compound, symmetry, system, method, ¹¹B quadrupolar coupling constant CQ [MHz], EFG asymmetry parameter η, net spin within the atom's Voronoi cell [electrons], Ns↑ − Ns↓ in the atom's PAW sphere [electrons], p-orbital spin population in the atom's PAW sphere [electrons]
h-BN, P63/mmc, "pair made of a N vacancy defect and a substitutional Mg impurity at the B site, at the measured lattice, charge -1, spin 1/2, about Cs symmetry, nucleus: B with 2 N at 1.46 to 1.55 Å, with the most spin, mean of 2 alike", HSE06, 2.06, 0.33, 0.285, 0.009, 0.117